First-principles data

monoclinic La6AgGa (C2/m) by HSE03 → average DOS within approximately ±0.4 eV of the Fermi level 1.125 states/eV per atom
trigonal Ru11Rh3 (P3m1), Cu incorporated on the Rh sublattice (Cu_Rh) (site 2 of 3), 11.1% Cu by DFT (r2SCAN) → unit-cell parameter a 2.701 Å, c 29.92 Å, doped-site bond distance d_avg, averaged over the 12 nearest neighbours 2.677 Å, ΔV_atom/V_atom -0.292 %
rhombohedral Pt4BiSb3As4 (R3) by TPSS → 589 nm reflectivity 57.73 %, 589 nm refractive index 5.088, extinction coefficient at 589 nm 3.330, 193 nm refractive index 1.375, extinction coefficient at 193 nm 2.361
wurtzite ZnS (P63mc), Ru substituting for Zn, 1 in 18 by LC-ωPBE (remark: doubtful: a missing or small moment may come from starting with too little spin, or none) → calculated width of the largest electronic gap close to EF 3.566 eV, calculated E_gap (HOMO-LUMO) 0.000 eV, total spin moment per cell 2 Bohr magnetons, largest on-site spin moment 1.468 Bohr magnetons [experimental value: undoped ZnS (2H, P63mc): band gap = 3.91 eV (2 K, gap at Gamma)]